## calcium yttrium zinc nitride Ca2Y3Zn2N5 (I4/mmm, No. 139)
r2SCAN, for the best-conducting or the mean polarisation results
remark: above a zero of ε1 at 1.25 eV that is too damped to count
energy of the lowest plasmon for the best-conducting or the mean polarisation: 12.72 eV

## ZnTiN2 (I-42d)
DFT (r2SCAN) results
shear modulus: 63 GPa
Young's modulus: 169 GPa

## lithium protactinium oxide LiPaO3 (R3c, No. 161), (11-20) surface plane
DFT (r2SCAN) results
surface energy: 1.12 J/m²

## Mg-Ga compound Mg17Ga12 (I-43m, No. 217)
DFT (r2SCAN) results
width of the hyperbolic range of photon energy: 0.00 eV
chroma C*: 1
lightness L*: 93
redness a*: 0.00
yellowness b*: -1
least plasma energy over polarisations: 3.98 eV